Calculated properties

1. aluminum nitride (AlN) [P6₃mc, #186], ordered alloy with S substituting for 1 of 8 N atoms, hexagonal wurtzite, P3m1-symmetric Al₈N₇S cell with no net charge, stretched along [0001], free of lateral and shear stress: r2SCAN (remark: run without spin, though a magnetic state lies lower at the highest stress) shortest Al-N distance (among the unstrained crystal's neighbours, at the highest stress) 1.88 Å, longest Al-N distance (among the unstrained crystal's neighbours, at the highest stress) 2.40 Å, shortest Al-S distance (among the unstrained crystal's neighbours, at the highest stress) 2.27 Å, longest Al-S distance (among the unstrained crystal's neighbours, at the highest stress) 2.56 Å